Calculated properties

We ran r²SCAN on r²SCAN+rVV10 geometries on an isolated slab with 6 metal-atom layers built from bulk P42/nmc ZrO2 in the (101) orientation (1 niobium in place of zirconium with 1 nitrogen in place of oxygen per 45 Å² cell, second cation layer, clean, Miller indices from a 3.6×3.6×5.2 Å cell) (remark: not checked against measurements) and found that its E_sol(Nb), monoclinic NbON consumed, monoclinic ZrO2 released is 0.421 eV per Nb and its dopant-induced shift in the vacuum-level step ΔE_vac (dopant side minus far side) is -0.01 eV.